Calculated properties

Q: What does LDA give for NbVFe₂ (space group P4/mmm, tetragonal)?
A: The electronic DOS in a window of about ±0.2 eV centered on the Fermi energy is 1.086 states/eV per atom, the average vF is 2.751 10⁵ m/s and the maximum site-projected spin moment is 0.000 Bohr magnetons.